DFT results

wurtzite gallium nitride (P63mc), In_Ga–Fe_Ga complex, charge +1, spin 2, about Cs symmetry, nucleus: Ga with 4 N at 1.93 to 1.96 Å, 3.24 Å from the atom with the most spin, mean of 2 alike / r2SCAN on HSE06 geometries / quadrupole coupling eQVzz/h of ⁶⁹Ga: 10.5 MHz / net spin on the atom (in its Voronoi cell): 0.015 electrons